Simulation summary

Compound & Space group & System & Method & Remark & Result \\
\hline
ScNiAl & Cmcm & - & r2SCAN, from the Fermi surface & - & mean plasma frequency 3.83 eV \\
GdAl$_{23}$GeSi$_{5}$O$_{48}$ & #6 & - & DFT-r2SCAN & the magnetic order is undecided & largest atomic moment 6.80 μB \\
leiteite (ZnAs$_{2}$O$_{4}$) & - & - & DFT-HSE06 & - & calculated least direct gap 5.04 eV; calculated band gap with spin-orbit coupling 4.82 eV \\
Ca$_{15}$PoS$_{14}$ & #194 & - & DFT-r2SCAN & - & density 2.93 g/cm³; energy above competing phases 19 meV/atom; cohesive energy 4.88 eV/atom \\
CsGaTiGeO$_{6}$ & #5 & - & DFT-r2SCAN & - & net magnetic moment 0.0 μB per atom \\
LaYS$_{4}$ & #4 & - & DFT-HSE06 & - & calculated band gap 1.1 eV \\
Zr$_{2}$TiO$_{6}$ & #136 & - & DFT-HSE06 & - & calculated band gap 4.2 eV \\
monoclinic CuCrTi2S6 & Cm, #8 & - & DFT-r2SCAN & - & net magnetic moment 0.0 μB per atom \\
Ir8Pd3Hg3CdGa3Al6 & Pmm2 & - & DFT-r2SCAN & - & energy above competing phases 15 meV/atom \\
Mn$_{2}$Au$_{2}$OS$_{3}$ & #187 & - & DFT-r2SCAN & - & bulk modulus 85 GPa \\
ordered Ba$_{0.1}$Ca$_{0.9}$Ir$_{2}$ & #164 & - & DFT-r2SCAN & - & bulk modulus 178 GPa \\
Na$_{2}$La$_{2}$Mn$_{2}$AlO$_{10}$ & #107 & - & DFT-r2SCAN & with most of the surface rearranged & share of the equilibrium shape on {001} 36 % \\
Sr$_{2}$Bi$_{3}$FeO$_{12}$ & #162 & - & DFT-HSE06 & - & density 6.43 g/cm³; energy above competing phases 106 meV/atom \\
CsAgSiTe$_{3}$ & #63 & - & r2SCAN+rVV10 & - & calculated band gap 1.1 eV \\
Bi12GeO20 & I23 & (110) surface & G₀W₀@r2SCAN, with the vacuum from r2SCAN & about 0.4 eV less on a face of like energy & electron affinity by G0W0 2.72 eV; ionisation energy by G0W0 at the most stable face 6.54 eV \\
orthorhombic LaGaO$_{3}$ & - & (001) slab & DFT-r2SCAN & - & surface energy 1.4 J/m² \\